First-principles data

double perovskite Sr₂DyRuO₆ by r2SCAN meta-GGA -> Ru–O nearest-neighbor distance 1.96 Å, Dy–O nearest-neighbor distance 2.22 Å, Sr–O nearest-neighbor distance 2.53 Å
triclinic Sr₆MnIn(BO₃)₆ (space group P1̄) by HSE06 hybrid DFT -> optical dielectric constant 3.12, index of refraction 1.77, refractive index anisotropy (Δn) 0.067, reflectivity below the band gap 0.077, electronic part of the polarisability (αel) 38.1 Å³ per formula unit